DFT results

EAM (force field) gives Ta4W5 (I4/mmm, no. 139) (remark: without LO-TO splitting) a highest-frequency Γ mode without LO–TO splitting of 189 cm⁻¹.